First-principles data

| Formula | Symmetry | Method | Debye temperature from elastic constants [K] |
|---|---|---|---|
| TiTa2Mo | P4/mmm, #123 | GGA-PBEsol | 225.2 |